InGaZnO4 (amorphous), O atom (bonded to 2 In and 1 Ga at 1.86 to 2.20 Å), defect-free quenched configuration #8 / r2SCAN (remark: such values missed their lab check; a learned potential made the glass) / nuclear quadrupole coupling constant C_Q of ¹⁷O: 4.78 MHz / asymmetry parameter η of the electric field gradient tensor: 0.30